m-ZrO2 (001) slab in vacuum (P21/c, 6 cation layers), unpassivated slab, 2×1 in-plane supercell, 1 Y in place of Zr and 1 H interstitial per 54 Å², dopants in the outermost cation plane by LDA on r²SCAN+rVV10 geometries (remark: the same calculation in r2SCAN+rVV10 missed its lab check) → segregation energy from the film's middle (negative if favorable) -1.258 eV per Y